DFT results

Task: estimate the DFT-PBEsol result for Ca<sub>2</sub>BaS<sub>3</sub> [Immm].
Answer: hole mass (harmonic mean over directions) 0.688 m_e, shear modulus (Hill average) 24.56 GPa, Young's modulus (Hill average) 62.86 GPa, Poisson's ratio (Hill average) 0.280 and longitudinal speed of sound in a polycrystal 4.958 km/s

Task: estimate the DFT (LDA) result for Ga<sub>2</sub>InP<sub>3</sub> [I-4m2] (+2.4% biaxial strain in the (001) plane).
Answer: calculated band gap 0.78 eV